Calculated properties

compound, space group, system, theory, remark, result
L10 CoPt, -, "palladium atom occupying a platinum lattice site, 1 out of 16", GGA-PBEsol, -, electronic DOS in a window of about ±0.4 eV centered on the Fermi energy 1.172 states/eV per atom; spin polarization near the Fermi level -55.23 %; total spin magnetic moment of the cell 36.03 μ_B; maximum atom-resolved spin moment 1.891 μ_B
Co3Pd2Ni3, No. 156, -, mTASK, -, electronic DOS in a window of about ±0.4 eV centered on the Fermi energy 0.907 states/eV per atom; spin polarization near the Fermi level -70.59 %; maximum atom-resolved spin moment 2.114 μ_B
Au3Cu, No. 12, "platinum atom occupying a gold lattice site (site 2 of 3), 1 out of 24", HSE, -, electronic DOS in a window of about ±0.4 eV centered on the Fermi energy 0.232 states/eV per atom
VMoN2, No. 187, "tantalum atom occupying a vanadium lattice site, 1 out of 9", GGA-PBEsol, -, electronic DOS in a window of about ±0.4 eV centered on the Fermi energy 0.446 states/eV per atom
HfTi3Ge2Si6, C2, -, SOGGA11, -, electronic DOS in a window of about ±0.4 eV centered on the Fermi energy 0.359 states/eV per atom
Ba5Ge2Bi, No. 140, "neutral vacant germanium site, calculated in a cell of 32 atoms", GGA-PBEsol, -, electronic DOS in a window of about ±0.4 eV centered on the Fermi energy 0.680 states/eV per atom
tetragonal VIr, -, -, BEEF-vdW, -, electronic DOS in a window of about ±0.4 eV centered on the Fermi energy 1.106 states/eV per atom
Au2AgTe4, No. 15, "neutral interstitial nitrogen atom, calculated in a cell of 28 atoms", r2SCAN+D4, -, electronic DOS in a window of about ±0.4 eV centered on the Fermi energy 0.367 states/eV per atom
tetragonal Cu3AsS4, -, "selenium atom occupying an arsenic lattice site, 1 out of 4", AM05, -, electronic DOS in a window of about ±0.4 eV centered on the Fermi energy 0.312 states/eV per atom
ScHfPtPd, F-43m, "neutral Sc-on-Hf antisite, 32-atom cell", AM05, -, electronic DOS in a window of about ±0.4 eV centered on the Fermi energy 0.817 states/eV per atom
Nb12MoAl3, Pmmm, "Ga substituting for Al (site 1 of 2), 1 in 6", OFR2, -, electronic DOS in a window of about ±0.4 eV centered on the Fermi energy 1.003 states/eV per atom
A15 Ti3Ir, -, -, LDA, -, electronic DOS in a window of about ±0.4 eV centered on the Fermi energy 1.361 states/eV per atom
PuOsB4, No. 65, "copper atom occupying an osmium lattice site, 1 out of 4", HSE, not the ground state, electronic DOS in a window of about ±0.4 eV centered on the Fermi energy 0.136 states/eV per atom; spin polarization near the Fermi level 35.01 %; total spin magnetic moment of the cell 18.94 μ_B; maximum atom-resolved spin moment 4.387 μ_B
ZrMo3S8, P-6m2, "In substituting for Mo (site 2 of 2), 1 in 9", HSE06+D3(BJ), -, electronic DOS in a window of about ±0.4 eV centered on the Fermi energy 0.169 states/eV per atom
TiMnS4, No. 10, "arsenic atom occupying a sulfur lattice site (next to 1 Mn and 2 Ti), 1 out of 24", BEEF-vdW, -, electronic DOS in a window of about ±0.4 eV centered on the Fermi energy 0.349 states/eV per atom; spin polarization near the Fermi level -15.51 %; total spin magnetic moment of the cell 16.54 μ_B; maximum atom-resolved spin moment 2.811 μ_B
Zn2Cu3NiSe8, Imm2, -, TM, -, electronic DOS in a window of about ±0.4 eV centered on the Fermi energy 0.753 states/eV per atom
Nb2WSe2Te4, P3m1, "neutral Nb vacancy (site 2 of 2), 36-atom cell", HSE03, -, electronic DOS in a window of about ±0.4 eV centered on the Fermi energy 0.381 states/eV per atom
Ca2Au3Sn2, No. 12, "neutral vacant tin site (11-fold site), calculated in a cell of 42 atoms", WC, -, electronic DOS in a window of about ±0.4 eV centered on the Fermi energy 0.359 states/eV per atom
YScPt, No. 157, "hafnium atom occupying an yttrium lattice site, 1 out of 9", GGA-PBEsol, -, electronic DOS in a window of about ±0.4 eV centered on the Fermi energy 0.955 states/eV per atom
Au5In, No. 155, "tin atom occupying an indium lattice site, 1 out of 4", r²SCAN, doubtful, electronic DOS in a window of about ±0.4 eV centered on the Fermi energy 0.324 states/eV per atom
Mn4RuCo3, Pmmm, "Cu substituting for Co (site 1 of 2), 1 in 12", r²SCAN, -, electronic DOS in a window of about ±0.4 eV centered on the Fermi energy 0.748 states/eV per atom; spin polarization near the Fermi level 59.03 %; total spin magnetic moment of the cell 63.14 μ_B; maximum atom-resolved spin moment 3.309 μ_B
CoAsS, No. 31, "neutral sulfur interstitial, calculated in a cell of 24 atoms", vdW-DF-cx, -, electronic DOS in a window of about ±0.4 eV centered on the Fermi energy 0.356 states/eV per atom; spin polarization near the Fermi level -4.10 %; total spin magnetic moment of the cell 0.632 μ_B; maximum atom-resolved spin moment 0.420 μ_B
YMn2O6, No. 162, "zinc atom occupying a manganese lattice site, 1 out of 6", GGA-PBEsol, -, electronic DOS in a window of about ±0.4 eV centered on the Fermi energy 0.487 states/eV per atom; spin polarization near the Fermi level 95.64 %; total spin magnetic moment of the cell 10 μ_B; maximum atom-resolved spin moment 1.960 μ_B
ScCr6Ge6, P6/mmm, -, r²SCAN, -, electronic DOS in a window of about ±0.4 eV centered on the Fermi energy 0.684 states/eV per atom